HSE06 gives AlMgSiN3 (space group Cc) a ΔH_f of -1.34 eV per atom. r2SCAN+rVV10 predicts that Bi3GdO6 (space group Pnna) has a ΔH_f of -1.96 eV per atom. optB86b-vdW predicts that InGeTe (space group R-3m) has a ΔH_f of -0.16 eV per atom. In experiments on WSe2 (P63/mmc), the formation enthalpy is -185.5 kJ/mol (powder, 298.15 K, fluorine combustion calorimetry). r2SCAN+rVV10 predicts that WSe2 (space group P31m) has a ΔH_f of -0.46 eV per atom. r2SCAN gives RuPtCu2O5 (space group P2/m) a ΔH_f of -0.80 eV per atom. r2SCAN predicts that SbAs (space group Pnma) has a ΔH_f of 0.00 eV per atom. r2SCAN gives Cs4CI3 (space group Cmmm) a ΔH_f of -1.26 eV per atom. LDA gives BiPtNa (space group P6_3/mmc) a ΔH_f of -0.32 eV per atom.